ordered NiGe0.5Si0.5 (P21/m) by DFT-PBEsol => density of states N(E) averaged over approximately EF ± 0.4 eV 0.285 states/eV per atom
CdCu2O4Sn (I4mm), at 5 GPa by optB88-vdW => V/N 12.0 Å³/atom
tetragonal perovskite barium titanate, at 7.5 GPa by DFT-PBE (remark: doubtful) => hole effective mass (harmonic mean over directions) 1.138 mₑ
BNbSi2 (R3m), +3% biaxial strain in the (0001) plane by WC => computed energy gap 0.00 eV
Al2C3Zr5 (R-3m) by PET-OMAD-S (machine-learned potential) (remark: without LO-TO splitting) => highest Γ-point phonon frequency 573 cm^-1
As2Ga3InSb2 (P3m1), +2.4% biaxial strain in the (0001) plane, other dimensions held by DFT-PBE => average distance from each atom to its closest neighbor 2.636 Å, minimum first-shell distance around Ga 2.530 Å, d_max from Ga to its first coordination shell 2.725 Å
C4Si3Ti (P-4m2), +1.2% uniaxial strain along [001] by GFN1-xTB (tight binding) => V/N 11.4 Å³/atom
BInP2 (R3m), at 4.5 GPa by DFT-PBE => DOS at the Fermi level 0.173 states/eV per atom, Fermi-surface average of vF 4.657 10⁵ m/s
Eu2Li2Sn (Fdd2) by PBE+U => maximum atom-resolved spin moment 6.880 μB
AgNNi3 (Pm-3m) by PET-OMat-S (machine-learned potential) => GH 63.21 GPa, Young's modulus (Voigt–Reuss–Hill average) 170.4 GPa, elastic constant C11 290.3 GPa, elastic constant C12 134.1 GPa, elastic constant C13 134.3 GPa, elastic constant C33 289.6 GPa
Co3Ge4Ni (R3), +0.8% biaxial strain in the (0001) plane by BLYP (remark: doubtful: the k-mesh, or the interpolation on it, may be too coarse) => density of states N(E) averaged over approximately EF ± 0.2 eV 0.474 states/eV per atom
FMnSbSr (P4/nmm), +1.5% uniaxial strain along [001] by PET-OMat-S (machine-learned potential) (remark: doubtful: it relaxed to a cell whose proportions differ from the given one's by over 8%) => energy difference ΔE with respect to the unstrained lattice 0.606 meV atom⁻¹, longitudinal stress in uniaxial tension (+) or compression (−) 0.216 GPa
S2SnZn (P-6m2) by DFT (LDA) => V/N 25.4 Å³/atom
ordered Cd0.5Mg0.5Te (P3m1) by DFT-PBE => electron band mass 0.12 mₑ
manganese selenide (P63/mmc) by DFT-PBEsol => lowest zone-center optical phonon frequency (negative if imaginary) 98.89 cm^-1
Pb4SeTe3 (R-3m), -2.4% biaxial strain in the (0001) plane by DFT-PBEsol (remark: doubtful: so small a gap may close between the k-points) => computed energy gap 0.08 eV